First-principles data

band alignment (HSE06, as a correction to r2SCAN+U+rVV10) gives the (001) surface of NiLi₂O₃ (C2/m) (remark: about 2.6 eV less on a face of like energy) a barrier for electrons from InP by HSE06 at the most stable face of 2.52 eV.